First-principles data

When the etch step (*Ge)GeF3 + HF(g) → *GeH + GeF4(g) (HF breaking the last Ge-Ge back bond; once the site has reacted with 2 F2) on Ge(110), with one F on each top Ge atom (1.36 nm² cell) is calculated with r²SCAN+rVV10 (remark: its k-points omit Γ, so the gap may be too wide; may include the relief of strain in an etched pit; other bonds change too), the highest occupied level of the slab (after the step, with any gaseous product gone, relative to vacuum) is -7.57 eV and the lowest unoccupied level of the slab (after the step, with any gaseous product gone, relative to vacuum) is -5.53 eV.
When the gas-phase dissociative ionization e⁻ + Pt(CO)3(py) → Pt(CO)2(py)⁺ + CO + 2 e⁻ (py: pyridine) is calculated with r²SCAN-D4//ωB97X-D3(BJ) (remark: not checked against measurements), the thermochemical threshold energy at 0 K is 8.01 eV.
When dissociation of adsorbed SiH$_3$Cl into SiH$_3$* and Cl* on the Co/Si-terminated (100) surface of CoSi at a Cp precoverage of 1.9 nm⁻² (1.56 nm² cell) is calculated with harmonic transition-state theory on optB88-vdW//rev-vdW-DF2 (remark: the same calculation in rev-vdW-DF2 missed its lab check on clean surfaces' barriers; the barrier may be too high, as the path starts above the reactants' lowest state), the log10 of the backward rate constant in s⁻¹ (300 °C, per site at unit coverages) is 7.2 and the log10 of the reaction probability per collision from the gas (300 °C, if the layer doesn't block it) is 0.0.
We ran r²SCAN+rVV10 on gold replacing cadmium (Au$_{Cd}$) in wurtzite CdSe and found that its unpaired electrons (charge 0) is 1 and its unpaired electrons (charge -1) is 0.0.
When the step cyclo[C(CH$_3$)(SiCl$_3$)CHCHCHCH]* → (MeCp)* + SiCl$_3$* on scandium/silicon-terminated ScSi(010) (axes c < a < b) is calculated with RPBE//rev-vdW-DF2 (remark: the path may rise further; the barrier may be far too high, as the path may not begin at the reactant's lowest pose; only an estimate, as no saddle converged), the energy of the transition state relative to the gas-phase reactant is 0.42 eV.
We ran optB88-vdW on rev-vdW-DF2 geometries on an ordered monolayer of the amine C12H27N (R-NH2 → RNH2*, R = dodecyl) on (111) face of bare gold (4.58 molecules per nm², 1 per cell) (remark: not checked against measurements; without the herringbone reconstruction) and found that its reaction energy per molecule (from the uncoated surface and the gas, negative if favourable) is -1.85 eV.
We ran PBEsol on r²SCAN geometries on an interstitial W atom in hydrogenated amorphous carbon (a-C:H) containing 36 at.% H (charge 0, mean over cells' lowest sites) (remark: not checked against measurements; the glass is a bond-switching model; the glass settled further in some cells; an electronic state is unsure) and found that its solution energy (against bulk W) is 2.89 eV and its solution energy (against a free W atom) is -6.25 eV.
We ran rev-vdW-DF2 on the surface reaction CF$_3$CHO_ads → CF$_3$CO_ads + H_ads on single-crystal Ir(100) (remark: not checked against measurements) and found that its reaction energy (each species adsorbed separately) is -0.87 eV.
When technetium replacing aluminum (Tc$_{Al}$) in corundum (Al$_2$O$_3$) (charge -1, spin 1/2, about C3 symmetry, nucleus: Al with 6 O at 1.81 to 1.99 Å, 3.52 Å from the atom with the most spin, mean of 3 alike) is calculated with PBEsol on HSE06 geometries (remark: the isotropic part lacks core polarization), the isotropic ²⁷Al hyperfine coupling a is -1.63 MHz and the axial ²⁷Al hyperfine coupling b (A∥ = a + 2b) is 0.39 MHz.
We ran HSE06+D3(BJ)//r²SCAN+rVV10 on a lone Na adatom on F/Si(111) with every first-layer Si atom bearing one F (remark: the same calculation in r2SCAN+rVV10 missed its lab check on metal adatoms; the program warned about an electronic state; may depend on the cell and k-mesh; an idealized termination) and found that its adsorption energy from the free atom (negative if bound) is -2.413 eV.
When the carbon-vacancy pair (C$_{B}$–V$_{B}$) in cubic BN (charge -1, spin 1/2, about Cs symmetry, nucleus: N with 3 B at 1.51 to 1.52 Å, with the most spin) is calculated with HSE06, the net p spin on the atom (in its PAW sphere) is 0.470 electrons.
We ran RPBE//rev-vdW-DF2 on the reaction Ru(hfac)2(CO)2(g) + SiH(CH3)3(g) → Ru(s) + SiH3OC(CF3)(CHC(CF3)(O))(g) + Hhfac(g) + 3/2 C2H4(g) + 2 CO(g) (Hhfac: hexafluoroacetylacetone (enol), hfac: hexafluoroacetylacetonate) (remark: this method missed its lab check, putting depositions too far uphill) and found that its electronic reaction energy is 4.01 eV, its reaction free energy with each gas at 1 bar (200 °C) is 0.91 eV, its reaction free energy with each gas at 1 bar (300 °C) is 0.33 eV and its reaction free energy with each gas at 1 bar (400 °C) is -0.24 eV.
We ran r2SCAN on a Zn atom (with a share of the trapped electrons; neighbours O at 2.10, 2.12 and 2.14 Å; nearest metal Ga at 2.43 Å; 4.0 Å from the defect) at interstitial H (charge -1; as a hydroxyl; nearest metals Ga at 2.4 Å, Zn at 2.7 Å, Ga at 2.8 Å, Ga at 3.0 Å and Ga at 3.0 Å) in amorphous oxide of Ga and Zn in the atomic ratio 2:1 (remark: a learned potential made the glass; metals trap two of the electrons) and found that its gain of s electrons in the atom's sphere (relative to the same atom without the defect) is 0.09.
When the product complex of the gas-phase protonolysis Mo(N(CH$_3$)$_2$)4 + HCOOH → Mo(N(CH$_3$)$_2$)3(HCOO) + HN(CH$_3$)$_2$ (singlet) is calculated with r²SCAN-D4//ωB97X-D3(BJ) (remark: not checked against measurements), the enthalpy at 298 K relative to the separated reactants is -112.2 kJ/mol.
When an extra Pd atom in amorphous Ta75Si25 (relaxed from the largest voids, mean over sites) is calculated with PBEsol on r²SCAN geometries (remark: not checked against measurements; a learned potential made the glass), the solution energy (against bulk Pd) is 0.45 eV.
We ran PBE0-D3(BJ)/SMD//B3LYP-D4 on the aqueous oxidation of the Si-As bond of SiH2(OH)-AsH2 (a cluster model of arsenic-doped silicon) by H2O2 with NH3 (3 further explicit waters, etchant at 1 mol/L, its parts already together, multistep oxidation) (remark: this method missed its lab check; the change with temperature is unreliable) and found that its log10 of the Eyring rate per bond in s⁻¹ (80 °C, 1 mol/L of preassociated etchant) is 4.6.